Calculated properties

compound, space group, functional, N(EF) [per eV per atom]
Co3RhIr4, Pmma, DFT (r2SCAN), 0.95
ZnInGa, C2/m, DFT (r2SCAN), 0.32
URh2Si2, I4/mmm, DFT (r2SCAN), 0.57
Y2Pt3P, Fmmm, DFT (r2SCAN), 0.29
KEu(NH2)3, P2_1/c, DFT (r2SCAN), 0.15
Sr3PtAg, Cmmm, DFT (r2SCAN), 0.28
Hf4SnC2Te, P-6m2, DFT (r2SCAN), 0.28
V2CrFe, P4/mmm, DFT (r2SCAN), 0.55